Computed values

AlIr2Sr2Si (No. 99) by mBEEF → density of states within about 0.4 eV of the Fermi level 0.468 states/eV per atom
Rh2In2Sn (P-3m1) by RPA@r2SCAN → formation energy -0.5 eV per atom
Ga7P3As2Sb2 (R3m) by HISS → volume 23 Å³ per atom
SnClBr3 (Cc), on the lattice of PtClBr3 by rVV10 (remark: without LO-TO splitting) → highest zone-center phonon 323 cm⁻¹
KLiCdO2 (C2/m) by DFT (PBEsol) (remark: doubtful) → hole mass (harmonic mean over directions) 2.347 m_e
Cd2Mg4TeSe5 (No. 1) by DFT (r2SCAN) → electron effective mass 0.20 electron masses
half-Heusler PtTiGe, uniaxial strain ε = -1% along [001] by PET-OMat-S (machine-learned potential) (remark: without LO-TO splitting) → highest zone-center phonon 237 cm⁻¹
BiVNb2 (No. 123) by DFT (r2SCAN) → lattice constant a 3.533 Å, lattice constant c 5.973 Å, density 9.930 g/cm³, mean distance to the nearest neighbour 2.782 Å, mean distance from Nb to its 14 nearest neighbours 3.101 Å
Ga5Sc4Si3 (No. 8) by HISS → calculated band gap 0.0 eV
pseudocubic Si3P4 (No. 215), (110) plane strained biaxially by -1.5% by MACE-MPA-0+D3(BJ) (machine-learned potential) → energy relative to the unstrained cell 4.397 meV/atom, mean in-plane stress, positive in tension -2.620 GPa
MgBe3SeTe3 (No. 160), uniaxial strain ε = -1.6% along [0001] by RS-DDH → calculated smallest direct gap 2.687 eV
V3Mo (Fm-3m) by M06-SX → calculated band gap 0.0 eV
WVZr4N6 (No. 12) by DFT (r2SCAN) (remark: not the ground state) → density 8.343 g/cm³, mean distance to the nearest neighbour 2.215 Å, lattice constant a 5.510 Å, lattice constant b 9.507 Å, lattice constant c 5.514 Å, β of the conventional cell 109.6 °
SnScIO6 (No. 149), (0001) plane strained biaxially by +2.4%, remaining dimensions unchanged by GLLB-SC → calculated band gap 2.2 eV
Ba2TiS2Te2 (I4/mmm) by MGGAC → calculated band gap 0.0 eV
MoVF6 (No. 148), uniaxial strain ε = +2.25% along [11-20] by MACE-MPA-0 (machine-learned potential) (remark: without LO-TO splitting) → highest zone-center phonon 539 cm⁻¹